compound	system	method	remark	surface stress f along the 5.70 Å cell axis (f > 0 for tension) [N/m]	surface stress perpendicular to the 5.70 Å cell edge (tensile positive) [N/m]	absolute shear surface stress along the 5.70 Å lattice vector [N/m]
cubic AlN (100) slab model (rock salt, Fm-3m, 8 cation layers, no substrate)	2×2 cell, with 2 HF taken up on each face per 32 Å² cell	r²SCAN+rVV10	not checked against measurements; it may have no barrier to the lower form; only metastable	1.12	1.12	0.00